Q: What does r2SCAN molecular dynamics give for the recoil ejection of SiF2 from the surface of initially bare Si(100), with buckled dimers (p(2×2)), then modified (added HF: 5.1 per nm²) (kick along the outward normal to the group SiF2 as a whole, which has 2 Si-Si bonds to the surface and whose Si lies 1.37 Å below the highest atom, 1.18 nm² cell at 0 K) (remark: not checked against measurements)?
A: The outward kinetic energy left to the SiF2 once it has escaped (estimated after a recoil of 5.607 eV) is 0.20 eV, the outward kinetic energy left to the SiF2 once it has escaped (estimated after a recoil of 5.669 eV) is 0.29 eV and the outward kinetic energy left to the SiF2 once it has escaped (estimated after a recoil of 6.666 eV) is 1.64 eV.